DFT results

Q: What does PET-OMat-S (machine-learned potential) give for the (001) surface plane of C3HfTa2 (space group I4/mmm, No. 139) (t_film = 20.2 Å)?
A: The surface energy is 1.34 J m⁻².